Simulation summary

When AlIn3P2As2 on Ga3InAs4 at +0.2% strain, anion first is calculated with DFT-PBEsol, the magnitude of ε_barrier is 1.73 %.
We ran DFT-PBEsol on the cation-first junction between AlGaAs2 and underlying GaAs held at −0.7% strain and found that its magnitude of ε_barrier is 0.831 %.